Calculations on Ca4CuGa (space group I422) with r²SCAN yield an elastic stiffness C11 of 50.7 GPa, an elastic stiffness C12 of 26.7 GPa, an elastic stiffness C13 of 17.9 GPa, an elastic stiffness C33 of 50.6 GPa, an elastic stiffness C44 of 12.7 GPa and an elastic stiffness C66 of 13.4 GPa.

With r²SCAN, we obtain for CuNbNi (space group P-6m2) (remark: metallic, and in good metals electrons carry most of the heat) a Pugh ratio (K/G) of 2.90, a longitudinal speed of sound of 5.67 km s⁻¹, a shear wave velocity of 2.75 km s⁻¹, an average sound velocity of 3.09 km s⁻¹, a Θ_D of 390 K and a κ_ph,min of 1.1 W m⁻¹ K⁻¹.

With r²SCAN shifted to the HSE06 gap, we obtain for TlCaRhF6 (space group Imma) a photon energy hν at the 1 per micron onset of direct absorption of 3.83 eV, a computed absorption onset relative to the band gap of 0.31 eV, a photon energy hν at the 10 per micron onset of direct absorption of 4.08 eV, a direct-transition absorption coefficient α(589 nm) of 0.00 per μm and a η_max of an ideal 0.5 μm thick solar cell (direct transitions only) of 0.2 %.

Calculations on As2BaCo (space group Fmm2) with r²SCAN yield a number of electrons in occupied 5p states per Ba atom of 6.0, a centre of gravity of the occupied Ba 5p states with respect to the Fermi energy of -13.69 eV, a number of electrons in occupied 3d states per Co atom of 7.9, a centre of gravity of the occupied Co 3d states with respect to the Fermi energy of -2.18 eV, a number of electrons in occupied 4s states per As atom of 1.7 and a centre of gravity of the occupied As 4s states with respect to the Fermi energy of -11.02 eV.

With r²SCAN, we obtain for Ca4RhSn8 (space group Pmm2) a perceptual lightness L* of 83, an a* value of 0.00, a CIELAB b* of 9 and a CIELAB chroma of 9.

Calculations on NpOF4 (space group I4/m) with r²SCAN+rVV10 yield a magnetic moment of 0.00 μB/atom.

Calculations on NNb2Zr (space group P4/nmm) with r²SCAN yield a ρλ product along the least favorable axis of 19.7 ×10⁻¹⁶ Ω m².

With r²SCAN+rVV10, we obtain for AuTe3Zn2 (space group Cc) a mean Bader basin volume V_Bader of Zn of 16.9 Å³, a mean Bader basin volume V_Bader of Au of 28.1 Å³ and a mean Bader basin volume V_Bader of Te of 36.3 Å³.

With r²SCAN, we obtain for Co4NiS8V (space group R3m) a shortest Ni–S distance of 2.11 Å, a shortest V–S distance of 2.19 Å and a shortest Co–S distance of 2.21 Å.

With r²SCAN, we obtain for GaIr4MgZn2 (space group P4/mmm) a shear modulus of 103 GPa, an E of 267 GPa, a Poisson coefficient of 0.29, a mass density of 14.9 g cm⁻³, a bulk modulus of elasticity of 214 GPa and a universal anisotropy index A^U of 0.25.

With r²SCAN, we obtain for Ba2Ge5Zn3 (space group Ibam) a ΔE_f of -0.38 eV atom⁻¹.

With HSE06, we obtain for TlPbCeCl6 (space group P-31c) a computed energy gap of 4.83 eV.